First-principles data

crystal	case	theory	result
gaseous AgCl(CNMe)⁻	doublet, anion of: chloro(methyl isocyanide)silver	ωB97X-D3(BJ)	charge on the Ag atom from Hirshfeld population analysis (HPA) 0.12 e; charge on the Cl atom from Hirshfeld population analysis (HPA) -0.57 e; Hirshfeld charge on the methyl isocyanide ligand -0.55 e; Hirshfeld spin density on Ag 0.16; Hirshfeld spin density on Cl 0.02; Hirshfeld spin population on the methyl isocyanide ligand 0.82
gaseous AgCp⁻	doublet, anion of: (cyclopentadienyl)silver	ωB97X-D3(BJ)	charge on the Ag atom from Hirshfeld population analysis (HPA) -0.20 e; total Hirshfeld charge of the cyclopentadienyl group -0.80 e; Hirshfeld spin density on Ag 0.89; Hirshfeld spin population ρ_s(Cp) 0.11
gaseous Ag(N2)⁺	singlet, cation of: (dinitrogen)silver	ωB97X-D3(BJ)	charge on the Ag atom from Hirshfeld population analysis (HPA) 0.84 e; Hirshfeld charge on the dinitrogen ligand 0.16 e
gaseous Ag(dmae)⁺	doublet, cation of: (2-dimethylaminoethoxo)silver	ωB97X-D3(BJ)	charge on the Ag atom from Hirshfeld population analysis (HPA) 0.57 e; Hirshfeld charge on the 2-dimethylaminoethoxo ligand 0.43 e; Hirshfeld spin density on Ag 0.01; Hirshfeld spin population on the 2-dimethylaminoethoxo ligand 0.99
gaseous AgF2⁻	singlet, anion of: silver difluoride	ωB97X-D3(BJ)	charge on the Ag atom from Hirshfeld population analysis (HPA) 0.11 e; q_Hirshfeld per F atom -0.56 e
gaseous Ag(CO)	name: carbonylsilver	ωB97X-D3(BJ)	charge on the Ag atom from Hirshfeld population analysis (HPA) 0.02 e; net Hirshfeld charge on coordinated CO -0.02 e; Hirshfeld spin density on Ag 0.89; unpaired spin population on the carbon monoxide ligand from Hirshfeld analysis 0.11